First-principles data

hybrid DFT (HSE06) run on Pca2₁ HfO2 with Lu on 12.5% and Ta on 12.5% of the cation sites, fully relaxed Hf24Lu4Ta4O64 supercell, one special quasi-random structure (remark: not checked against measurements) finished: mean high-frequency relative permittivity = 4.46
DFT (r2SCAN) run on In/Nb co-doped tetragonal HfO2 (P42/nmc) with 3.12% In and 3.12% Nb on the cation sites, fully relaxed Hf30InNbO64 supercell, one special quasi-random structure (remark: not checked against measurements; the tetragonal cell is distorted, and is tetragonal only on average) finished: mean high-frequency relative permittivity = 4.75
r2SCAN+rVV10 run on Ni-doped m-HfO2 (P21/c), 3.12 cat% Ni, with 1.56% compensating O vacancies, fully relaxed Hf31NiO63 supercell, one special quasi-random structure (remark: not checked against measurements) finished: mean high-frequency relative permittivity = 4.57
DFT (PBEsol) run on Sc,F-codoped t-ZrO2 (P42/nmc) with 6.25% Sc on the cation sublattice and 3.12% F on the anion sublattice, fully relaxed Zr30Sc2O62F2 supercell, one special quasi-random structure (remark: not checked against measurements) finished: mean high-frequency relative permittivity = 5.47
hybrid DFT (HSE06) run on monoclinic HfO2 (P21/c) alloyed with Al and Nb at 3.12% and 3.12% of the metal sites, respectively, fully relaxed Hf30AlNbO64 supercell, one special quasi-random structure (remark: not checked against measurements) finished: mean high-frequency relative permittivity = 4.29
hybrid DFT (HSE06) run on polar orthorhombic (Pca21) HfO2 with Si on 6.25% of the cation sites, with the dopants filling adjacent cation planes in turn, normal to the polar phase's c axis, stress-free, Hf30Si2O64 cell (remark: not checked against measurements) finished: mean high-frequency relative permittivity = 4.31
DFT (PBEsol) run on Hf0.5Zr0.5O2 in the tetragonal P42/nmc structure with Al replacing 6.25% of the cations, charge-balanced by vacancies on 1.56% of the O sites, in-plane lattice fixed to the polar phase's (001) plane at -1% biaxial strain, most stable orientation of this phase, one Hf15Zr15Al2O63 special quasirandom structure (remark: not checked against measurements) finished: mean high-frequency relative permittivity = 5.23
hybrid DFT (HSE06) run on tetragonal ZrO2 in P42/nmc with La at 6.25% and Ge at 3.12% of the cation sites and O vacancies at 1.56% of the O sites for charge neutrality, fully relaxed Zr29La2GeO63 supercell, one special quasi-random structure (remark: not checked against measurements; the tetragonal cell is distorted, and is tetragonal only on average) finished: mean high-frequency relative permittivity = 4.65
DFT (PBEsol) run on tetragonal (P42/nmc) ZrO2 with uncompensated vacancies on 3.12% of the O sites, clamped to the polar phase's (111) plane at +2% biaxial strain, in its own lowest orientation, Zr32O62 cell (remark: not checked against measurements; the tetragonal cell is distorted, and is tetragonal only on average; the atoms moved further after the cell was relaxed, which leaves some stress) finished: mean high-frequency relative permittivity = 6.04
DFT (PBEsol) run on Hf0.5Zr0.5O2 in the tetragonal P42/nmc structure with La replacing 18.8% of the cations, charge-balanced by vacancies on 4.69% of the O sites, fully relaxed Hf13Zr13La6O61 supercell, one special quasi-random structure (remark: not checked against measurements; the tetragonal cell is distorted, and is tetragonal only on average; nearer to cubic than to tetragonal) finished: mean high-frequency relative permittivity = 5.22
DFT (r2SCAN) run on polar orthorhombic (Pca21) ZrO2 with Gd on 3.12% of the cation sites and F on 1.56% of the anion sites, stress-free, one quasi-random Zr31GdO63F cell (remark: not checked against measurements) finished: mean high-frequency relative permittivity = 4.98
r2SCAN+rVV10 run on HfO2 in the tetragonal P42/nmc structure with B replacing 6.25% of the cations, charge-balanced by vacancies on 1.56% of the O sites, fully relaxed Hf30B2O63 supercell, one special quasi-random structure (remark: not checked against measurements; the tetragonal cell is distorted, and is tetragonal only on average) finished: mean high-frequency relative permittivity = 4.60
DFT (r2SCAN) run on C-doped monoclinic ZrO2 (P21/c) with 12.5% of cation sites substituted, fully relaxed Zr28C4O64 supercell, one special quasi-random structure (remark: not checked against measurements) finished: mean high-frequency relative permittivity = 4.47
DFT (LDA) run on Ti-doped monoclinic Hf0.5Zr0.5O2 (P21/c) with 12.5% of cation sites substituted, fully relaxed Hf14Zr14Ti4O64 supercell, one special quasi-random structure (remark: not checked against measurements) finished: mean high-frequency relative permittivity = 5.42
DFT (r2SCAN) run on tetragonal (P42/nmc) ZrO2 with Sr on 3.12% of the cation sites and compensating vacancies on 1.56% of the O sites, clamped to the polar phase's (001) plane at -3% biaxial strain, in its own lowest orientation, one quasi-random Zr31SrO63 cell (remark: not checked against measurements) finished: mean high-frequency relative permittivity = 5.00
DFT (LDA) run on W-doped polar orthorhombic (Pca2_1) Hf0.5Zr0.5O2 with W on 12.5% of the cation sites and compensating vacancies on 6.25% of the cation sites, fully relaxed Zr14Hf12W4O64 supercell, one special quasi-random structure (remark: not checked against measurements) finished: mean high-frequency relative permittivity = 5.41
DFT (LDA) run on tetragonal (P42/nmc) Hf0.5Zr0.5O2 with Ge on 6.25% of the cation sites, clamped to the polar phase's (001) plane at +2% biaxial strain, in its own lowest orientation, one quasi-random Hf15Zr15Ge2O64 cell (remark: not checked against measurements; the tetragonal cell is distorted, and is tetragonal only on average) finished: mean high-frequency relative permittivity = 5.15
DFT (r2SCAN) run on tetragonal (P42/nmc) ZrO2 with Ca on 3.12% of the cation sites and Ta on 6.25% of the cation sites, stress-free, one quasi-random Zr29Ta2CaO64 cell (remark: not checked against measurements) finished: mean high-frequency relative permittivity = 5.06
DFT (PBEsol) run on nitrogen-doped t-ZrO2 (P42/nmc), anion-site dopant fraction 6.25%, compensating oxygen-vacancy fraction 3.12% of O sites, fully relaxed Zr32O58N4 supercell (remark: not checked against measurements) finished: mean high-frequency relative permittivity = 5.84
DFT (PBEsol) run on Pca2₁ Hf0.5Zr0.5O2 with Mg on 3.12% and W on 3.12% of the cation sites, fully relaxed Hf15Zr15MgWO64 supercell, one special quasi-random structure (remark: not checked against measurements) finished: mean high-frequency relative permittivity = 5.37
DFT (LDA) run on Pca2₁ Hf0.5Zr0.5O2 with La on 12.5% and Ta on 12.5% of the cation sites, fully relaxed Hf12Zr12La4Ta4O64 supercell, one special quasi-random structure (remark: not checked against measurements) finished: mean high-frequency relative permittivity = 5.40
hybrid DFT (HSE06) run on monoclinic (P21/c) Hf0.5Zr0.5O2 with Mn on 9.38% of the cation sites and compensating vacancies on 4.69% of the O sites, stress-free, one quasi-random Zr15Hf14Mn3O61 cell (remark: not checked against measurements) finished: mean high-frequency relative permittivity = 4.29
DFT (LDA) run on tetragonal (P42/nmc) Hf0.5Zr0.5O2 with Ti on 6.25% of the cation sites, clamped to the polar phase's (111) plane at -2% biaxial strain, in its own lowest orientation, one quasi-random Hf15Zr15Ti2O64 cell (remark: not checked against measurements; the tetragonal cell is distorted, and is tetragonal only on average) finished: mean high-frequency relative permittivity = 5.36
DFT (PBEsol) run on monoclinic (P21/c) ZrO2 with Al on 6.25% of the cation sites and W on 3.12% of the cation sites, stress-free, one quasi-random Zr29Al2WO64 cell (remark: not checked against measurements) finished: mean high-frequency relative permittivity = 5.29